Within DFT (r2SCAN), a Zn atom (bonded to 4 O; 3.89 Å from the defect) at an O vacancy (charge +2; the missing O was bonded to 2 Ga and 1 Zn; nearest metals Ga at 2.3 Å, Zn at 2.4 Å, Ga at 2.6 Å, Ga at 3.5 Å and Ga at 3.6 Å) in In-Ga-Zn oxide (amorphous, 1:4:1 metal atomic ratio) (remark: such values missed their lab check; a learned potential made the glass) is found to have a C_Q (e²qQ/h) of ⁶⁷Zn of -28.8 MHz and an EFG tensor asymmetry of 0.56. A Zn atom (bonded to 3 O; to 4 O without the defect; 2.31 Å from the defect) at an O vacancy holding two H (charge +2; as one H on metal and a hydroxyl; the missing O was bonded to 1 Ga and 3 Zn; nearest metals Ga at 1.7 Å, Zn at 2.1 Å, Zn at 2.3 Å, Zn at 2.9 Å and Ga at 3.4 Å) in non-crystalline Ga-Zn oxide of metal composition Ga:Zn = 1:2 was studied in DFT (r2SCAN) (remark: such values missed their lab check; a learned potential made the glass), where its C_Q (e²qQ/h) of ⁶⁷Zn equals 47.0 MHz and its EFG tensor asymmetry equals 0.39. Within HSE06 on r²SCAN geometries, a Zn atom (bonded to 4 O; 3.71 Å from the defect) at an O vacancy (charge 0; the missing O was bonded to 1 Ga and 3 Zn; nearest metals Zn at 1.5 Å, Zn at 1.6 Å, Zn at 1.6 Å, Ga at 2.6 Å and Zn at 3.2 Å) in non-crystalline Ga-Zn oxide of metal composition Ga:Zn = 1:5 (remark: such values missed their lab check; a learned potential made the glass) is found to have a C_Q (e²qQ/h) of ⁶⁷Zn of -9.9 MHz. Within HSE06 on r²SCAN geometries, a Zn atom (bonded to 5 O at 1.94 to 2.22 Å) in amorphous In-Ga-Zn oxide (In:Ga:Zn = 1:3:6) (defect-free, quenched sample 7) (remark: such values missed their lab check; a learned potential made the glass) is found to have a C_Q (e²qQ/h) of ⁶⁷Zn of -17.0 MHz. Within DFT (r2SCAN), a Zn atom (bonded to 4 O; 3.39 Å from the defect) at an O vacancy with one H 2.3 Å away (charge +1; as H on metal; the missing O was bonded to 1 In, 1 Ga and 2 Zn; the metals nearest to the vacant site are Ga at 2.0 Å, Zn at 2.2 Å, Zn at 2.4 Å, In at 3.0 Å and Ga at 3.1 Å) in glassy InGaZnO4 (remark: such values missed their lab check; a learned potential made the glass; the sign means little, as η is near 1) is found to have a C_Q (e²qQ/h) of ⁶⁷Zn of 27.6 MHz and an EFG tensor asymmetry of 0.92. A Zn atom (bonded to 4 O; 3.63 Å from the defect) at interstitial H (charge -1; as H on metal; nearest metals Zn at 1.7 Å, Zn at 1.7 Å, Zn at 2.5 Å, Zn at 2.7 Å and In at 3.0 Å) in In-Ga-Zn oxide (amorphous, 2:1:3 metal atomic ratio) was studied in LAK on r²SCAN geometries (remark: such values missed their lab check; a learned potential made the glass; usually not the lowest form at this charge; includes a lasting rearrangement of the glass), where its C_Q (e²qQ/h) of ⁶⁷Zn equals -12.7 MHz. Within HSE06 on r²SCAN geometries, a Zn atom (bonded to 4 O; 4.00 Å from the defect) at an O vacancy (charge 0; the missing O was bonded to 4 Zn; nearest metals Zn at 1.5 Å, Zn at 1.6 Å, Zn at 1.7 Å, Zn at 2.9 Å and Zn at 3.2 Å) in In-Ga-Zn oxide (amorphous, 5:1:6 metal atomic ratio) (remark: such values missed their lab check; a learned potential made the glass; the sign means little, as η is near 1) is found to have a C_Q (e²qQ/h) of ⁶⁷Zn of -22.3 MHz. Within HSE06 on r²SCAN geometries, a Zn atom (bonded to 4 O; 2.25 Å from the defect) at an O vacancy with one H 3.4 Å away (charge -1; as H on metal; the missing O was bonded to 2 In, 1 Ga and 1 Zn; the metals nearest to the vacant site are In at 1.9 Å, In at 1.9 Å, In at 2.5 Å, Zn at 2.5 Å and Ga at 3.3 Å) in In-Ga-Zn oxide (amorphous, 3:1:1 metal atomic ratio) (remark: such values missed their lab check; a learned potential made the glass; metals trap two of the electrons, and in HSE06 such forms are almost never as stable as charge +1) is found to have a C_Q (e²qQ/h) of ⁶⁷Zn of -18.9 MHz. A Zn atom (bonded to 4 O; 3.35 Å from the defect) at interstitial H (charge +1; as a hydroxyl; nearest metals In at 2.7 Å, In at 2.8 Å, Zn at 2.9 Å, Zn at 2.9 Å and Ga at 3.1 Å) in In-Ga-Zn oxide (amorphous, 1:1:2 metal atomic ratio) was studied in HSE06 on r²SCAN geometries (remark: such values missed their lab check; a learned potential made the glass), where its C_Q (e²qQ/h) of ⁶⁷Zn equals -18.5 MHz. A Zn atom (bonded to 4 O; 3.72 Å from the defect) at an O vacancy holding two H (charge 0; as two H on metals; the missing O was bonded to 2 Ga and 1 Zn; nearest metals Ga at 1.8 Å, Ga at 2.1 Å, Zn at 2.1 Å, Ga at 3.5 Å and Zn at 3.7 Å) in non-crystalline Ga-Zn oxide of metal composition Ga:Zn = 1:1 was studied in LAK on r²SCAN geometries (remark: such values missed their lab check; a learned potential made the glass), where its C_Q (e²qQ/h) of ⁶⁷Zn equals 26.4 MHz. Within HSE06 on r²SCAN geometries, a Zn atom (neighbours O at 1.92, 1.97, 2.00 and 2.20 Å; nearest metal Ga at 2.89 Å; 2.12 Å from the defect) at an O vacancy (charge +2; the missing O was bonded to 2 Ga and 1 Zn; nearest metals Ga at 1.9 Å, Zn at 2.1 Å, Ga at 2.6 Å, Ga at 3.2 Å and Zn at 3.3 Å) in In-Ga-Zn oxide (amorphous, 1:3:2 metal atomic ratio) (remark: such values missed their lab check; a learned potential made the glass) is found to have a C_Q (e²qQ/h) of ⁶⁷Zn of 56.5 MHz and an EFG tensor asymmetry of 0.29. A Zn atom (bonded to 4 O; 3.16 Å from the defect) at an O vacancy (charge +2; the missing O was bonded to 2 Ga and 1 Zn; nearest metals Ga at 1.9 Å, Ga at 2.0 Å, Zn at 2.0 Å, Zn at 3.2 Å and Ga at 3.3 Å) in non-crystalline Ga-Zn oxide of metal composition Ga:Zn = 2:1 was studied in HSE06 on r²SCAN geometries (remark: such values missed their lab check; a learned potential made the glass; includes a lasting rearrangement of the glass), where its C_Q (e²qQ/h) of ⁶⁷Zn equals -29.4 MHz. Within DFT (r2SCAN), a Zn atom (bonded to 4 O; 3.55 Å from the defect) at an O vacancy holding one H (charge +1; as H on metal; the missing O was bonded to 1 In and 2 Ga; nearest metals Ga at 1.6 Å, In at 2.5 Å, Ga at 2.8 Å, Ga at 2.8 Å and In at 3.2 Å) in In-Ga-Zn oxide (amorphous, 2:3:1 metal atomic ratio) (remark: such values missed their lab check; a learned potential made the glass; includes a lasting rearrangement of the glass) is found to have a C_Q (e²qQ/h) of ⁶⁷Zn of 35.6 MHz and an EFG tensor asymmetry of 0.52. Within DFT (r2SCAN), a Zn atom (bonded to 5 O; 3.62 Å from the defect) at an O vacancy (charge 0; the missing O was bonded to 1 In and 2 Ga; nearest metals Ga at 1.6 Å, Ga at 1.6 Å, In at 2.9 Å, Ga at 3.1 Å and Zn at 3.1 Å) in In-Ga-Zn oxide (amorphous, 1:2:1 metal atomic ratio) (remark: such values missed their lab check; a learned potential made the glass) is found to have a C_Q (e²qQ/h) of ⁶⁷Zn of -22.3 MHz and an EFG tensor asymmetry of 0.32. Within HSE06 on r²SCAN geometries, a Zn atom (bonded to 4 O at 1.95 to 2.07 Å) (the higher in coupling of 2 such) in amorphous In-Zn oxide (In:Zn = 1:1) (defect-free, quenched sample 5) (remark: such values missed their lab check; a learned potential made the glass) is found to have a C_Q (e²qQ/h) of ⁶⁷Zn of -16.7 MHz. Within LAK on r²SCAN geometries, a Zn atom (bonded to 4 O; 3.61 Å from the defect) at interstitial H (charge +1; as a hydroxyl; nearest metals Zn at 2.4 Å, Zn at 2.4 Å, Zn at 2.6 Å, In at 2.6 Å and In at 2.9 Å) in amorphous In-Zn oxide (In:Zn = 1:3) (remark: such values missed their lab check; a learned potential made the glass) is found to have a C_Q (e²qQ/h) of ⁶⁷Zn of 23.8 MHz.